formula; symmetry; case; method; remark; result
ZnCdTe2; P-4m2, tetragonal; tellurium-on-zinc antisite; DD-RSH-CAM; further charges may be stable; "ε(+1/+2) − Ev 0.22 eV; Ec − ε(+1/+2) 2.03 eV; ε(0/+1) − Ev 0.55 eV; Ec − ε(0/+1) 1.70 eV; ε(-2/0) − Ev 1.48 eV; Ec − ε(-2/0) 0.77 eV"
olivine-type Al2MgS4; -; substitutional europium impurity at the magnesium site; HSE06; -; "ε(0/+1) − Ev 1.39 eV; Ec − ε(0/+1) 2.67 eV"
Al2SnB2O6F2; I41/amd, tetragonal; interstitial hydrogen atom; r²SCAN with HSE06 band edges; -; "ε(-1/+1) − Ev 2.96 eV; Ec − ε(-1/+1) 2.37 eV"
YBS3O12; C2/c, monoclinic; oxygen interstitial; DD-RSH-CAM; -; "ε(-2/-1) − Ev 6.07 eV; Ec − ε(-2/-1) 4.53 eV"
VGaO4; Cmcm, orthorhombic; substitutional silicon impurity at the gallium site; HSE06; further charges may be stable; "ε(0/+1) − Ev 3.71 eV; Ec − ε(0/+1) 1.06 eV"
SnZn2O4; P4122, tetragonal; oxygen vacancy, 8d site (0.01, 0.26, 0.76); HSE06; further charges may be stable; "ε(+1/+2) − Ev 2.33 eV; Ec − ε(+1/+2) 0.99 eV; ε(0/+1) − Ev 2.33 eV; Ec − ε(0/+1) 0.99 eV"
Nb3TaLi4O12; R3, rhombohedral; substitutional titanium impurity at the tantalum site; HSE06; further charges may be stable; "ε(+2/+3) − Ev 1.26 eV; Ec − ε(+2/+3) 3.85 eV; ε(-1/+2) − Ev 1.35 eV; Ec − ε(-1/+2) 3.77 eV"
alpha-Ge3N4; -; nitrogen vacancy, 6c site (0.0, 0.68, 0.04); DD-RSH-CAM; further charges may be stable; "ε(0/+1) − Ev 2.52 eV; Ec − ε(0/+1) 2.00 eV; ε(-1/0) − Ev 3.15 eV; Ec − ε(-1/0) 1.37 eV; ε(-2/-1) − Ev 4.37 eV; Ec − ε(-2/-1) 0.15 eV"